First-principles data

intermetallic Zr2Mg in I4/mmm, lattice fixed to that of Zr2Cd by r2SCAN => density of states within about 0.2 eV of the Fermi energy 0.911 states/eV per atom, average band velocity magnitude at EF 3.107 10⁵ m/s, direction-averaged Drude plasma frequency 3.726 eV, in-plane Drude plasma frequency 4.079 eV, c-axis unscreened plasma energy 2.893 eV, direction-averaged ρλ 14.09 10⁻¹⁶ Ω m²
PbSn3Se3S in Amm2 by PET-OMat-S (machine-learned potential) (remark: doubtful: the cell and its end members may not have kept one structure) => ΔE_mix vs. Cmmm PbSn3Se4 and Cmmm PbSn3S4 4.094 meV per atom
Ruddlesden-Popper Ba2ZrO4, +4.5% [110]/[001] shear strain by WC => calculated direct gap Eg,dir 3.081 eV
vanadium nickel silicide VNiSi in C2/m by r2SCAN => avg. NN distance at the V site (16 neighbors) 2.803 angstrom
Zn3S2Se in Imm2 by HISS => cell volume per atom 20.6 Å3/atom
Pb3SiO6 in R-3 by MACE-MPA-0 (machine-learned potential) => cell volume per atom 13.1 Å3/atom
calcium iridium aluminum silicide Ca3IrAl3Si2 in P-62m by MACE-MPA-0 (machine-learned potential) => lowest Γ-point phonon frequency excluding acoustic modes (imaginary reported as negative) 105.6 cm-1
AlNi3Pt4 in I4/mmm by EAM (force field) => B0 204 GPa
ordered HgSe0.75S0.25 in Amm2, uniaxial strain ε = -4.5% along [010] by Stillinger-Weber (force field) => elastic strain energy 9.955 meV per atom, σ_uniaxial (tensile > 0) -2.440 GPa
intermetallic NiSn in P6_3/mmc by r2SCAN => lattice parameter a 3.947 angstrom, cell parameter along the c axis 5.041 angstrom, theoretical density 8.664 g/cm^3, average nearest-neighbor distance 2.562 angstrom, mean bond length at the Sn site for 6-fold coordination 2.604 angstrom; vs experiment: a = 4.048, c = 5.123 Å (NiAs type, 298 K)
yttrium indium gallium nitride YIn2GaN4 in P-42m by PBEsol => calculated bandgap 0.63 eV
zirconium nickel germanide ZrNiGe in P6_3mc by PBEsol => B0 157 GPa
Y2PtPd in Fm-3m by r2SCAN => bulk resistivity at room temperature 11.8 micro-ohm cm
InGaAl2O6 in R3m by HSE06 => calculated bandgap 4.08 eV
AgSb2 in P-3m1, on the lattice of CdSb2 by PBEsol => density of states within about 0.2 eV of the Fermi energy 0.481 states/eV per atom, average band velocity magnitude at EF 8.091 10⁵ m/s, direction-averaged Drude plasma frequency 6.733 eV, in-plane Drude plasma frequency 7.013 eV, c-axis unscreened plasma energy 6.133 eV, direction-averaged ρλ 11.55 10⁻¹⁶ Ω m²
Lu2CrO6 in I-42m, +4.5% shear strain between [110] and [001] by PBEsol (remark: without LO-TO splitting) => highest-frequency Γ mode without LO–TO splitting 967 cm-1
LiTeO3F in C2/m by r²SCAN+D3(BJ) => cell volume per atom 14.1 Å3/atom
ZrTi2O6 in Cm, at 7.5 GPa by HSE06 => calculated bandgap 4.80 eV
AlBN2 in P3m1, at p = 5 GPa by r2SCAN => volume change -1.845 %
intermetallic Eu4PtPd in C2/m by PBEsol => heat of formation -0.55 eV/atom
BSeCl in Amm2 by PET-OMAD-S+D3(BJ) (machine-learned potential) (remark: doubtful: it relaxed to a cell whose proportions differ from the given one's by over 8%; without LO-TO splitting) => highest-frequency Γ mode without LO–TO splitting 991 cm-1
intermetallic BaZrCo2 in P4/mmm by r2SCAN => cell volume per atom 20.9 Å3/atom
intermetallic ScNi4In in Cmmm by MACE-MPA-0 (machine-learned potential) => frequency of the highest optical mode at Γ in the computed cell 316.1 cm-1
HgSnSe in Cmme by r²SCAN+rVV10 (remark: without LO-TO splitting) => highest-frequency Γ mode without LO–TO splitting 147 cm-1